{"compound": "PdRhV", "space_group": "Cmcm, No. 63", "method": "DFT-r2SCAN", "paramagnetic Curie–Weiss temperature [K]": 62}
{"compound": "RuMnYP2", "space_group": "I-4m2, No. 119", "method": "DFT-r2SCAN", "paramagnetic Curie–Weiss temperature [K]": -615}
{"compound": "RuNiLi4O6", "space_group": "C2, No. 5", "method": "DFT-r2SCAN", "paramagnetic Curie–Weiss temperature [K]": -16}
{"compound": "Nb4Mn6MgO18", "space_group": "P3, No. 143", "method": "DFT-r2SCAN", "paramagnetic Curie–Weiss temperature [K]": -231}
{"compound": "Ga2Eu3P4", "space_group": "C2/c, No. 15", "method": "r²SCAN+U", "paramagnetic Curie–Weiss temperature [K]": 30}
{"compound": "Ba6Fe8S15", "space_group": "I4/m", "method": "DFT-r2SCAN", "paramagnetic Curie–Weiss temperature [K]": -176}
{"compound": "Cr3O4", "space_group": "I4_1/amd, No. 141", "method": "DFT-r2SCAN", "paramagnetic Curie–Weiss temperature [K]": -42}
{"compound": "Co2NiGe2", "space_group": "Pmma", "method": "DFT-r2SCAN", "paramagnetic Curie–Weiss temperature [K]": 71}
{"compound": "TaMn4Ru", "space_group": "F-43m", "method": "DFT-r2SCAN", "paramagnetic Curie–Weiss temperature [K]": -1640}
{"compound": "Zr2Cr3Fe", "space_group": "C2/m", "method": "DFT-r2SCAN", "paramagnetic Curie–Weiss temperature [K]": -988}
{"compound": "PtNi4Ti", "space_group": "P6/mmm, No. 191", "method": "DFT-r2SCAN", "remark": "The state that began with all its spins parallel has moments of quite other sizes, and lies 0.61 meV per spin above this order in r2SCAN, which is far more than in the model. So its spins don't follow the model, and none of these values can be relied on", "paramagnetic Curie–Weiss temperature [K]": 396}
{"compound": "Fe2Hf3Sc2", "space_group": "C2/m, No. 12", "method": "DFT-r2SCAN", "paramagnetic Curie–Weiss temperature [K]": 56, "fastest spin-wave speed [km/s]": 68}